Computed values

DFT (PBE) gives a 2D sheet of ordered GeSe0.25S0.75 an ionisation energy of 4.2 eV.
DFT-LDA gives the ordered Ga0.5Al0.5As (100) surface (space group Pmn2_1, no. 31) (8.1 Å thick film) an ionisation energy of 5.4 eV.
DFT (PBE) predicts that the (10-10) surface of wurtzite InN (space group P63mc) (12.3 Å film) has an ionisation energy of 5.1 eV.
r2SCAN meta-GGA gives the (110) surface of BSb (space group F-43m) (3.7 Å film) an ionisation energy of 5.0 eV.
DFT (PBE) gives a 2D sheet of HfS2 an ionisation energy of 6.4 eV.
rev-vdW-DF2 gives a 2D sheet of 2H-WTe2 (1-layer) an ionisation energy of 4.9 eV.
r2SCAN meta-GGA gives the (001) surface of stishovite (SiO2) (space group P42/mnm) (6.7 Å film) an ionisation energy of 7.1 eV. Experiment gives SiO2 (amorphous) an ionisation energy of 9.4 eV.
r2SCAN meta-GGA predicts that a (11-20) slab of α-alane (AlH3) (11.0 Å thick film) has an ionisation energy of 6.9 eV.
PBE+D3(BJ) gives the In3PAs2 (11-20) surface (space group P3m1, no. 156) (4.3 Å thick film) an ionisation energy of 5.1 eV.
LDA+SOC predicts that the ordered GaP0.5As0.5 (11-20) surface (space group P3m1, no. 156) (5.9 Å thick film) has an ionisation energy of 5.6 eV.
HSE06@PBE gives the (100) surface of InGa2As3 (space group Imm2) (6.1 Å film) an ionisation energy of 5.3 eV.
DFT (PBEsol) predicts that the TiSiO4 (100) surface (space group Cmmm, no. 65) (9.4 Å thick film) has an ionisation energy of 7.5 eV.